Calculated properties

HSE06 run on cubic diamond (C), complex of substitutional oxygen and substitutional magnesium, charge +2, spin 1, about C3v symmetry, nucleus: C with 4 C at 1.53 to 1.55 Å, 2.33 Å from the atom with the most spin, mean of 6 alike finished: principal ¹³C hyperfine value (smallest in size) = 8.31 MHz, principal ¹³C hyperfine value (middle in size) = 8.45 MHz, principal ¹³C hyperfine value (largest in size) = 16.1 MHz, core-polarization part of the isotropic ¹³C hyperfine coupling = -2.48 MHz
HSE06 run on 4H-SiC, silicon-site gold, 4H polytype, charge 0, spin 3/2, on the hexagonal site of Si, about C3v symmetry, nucleus: C with 3 Si at 1.85 to 1.86 Å and 1 Au at 2.12 Å, 2.12 Å from the atom with the most spin, mean of 3 alike finished: principal ¹³C hyperfine value (smallest in size) = 1.00 MHz, principal ¹³C hyperfine value (middle in size) = 1.31 MHz, principal ¹³C hyperfine value (largest in size) = 33.8 MHz, core-polarization part of the isotropic ¹³C hyperfine coupling = -15.0 MHz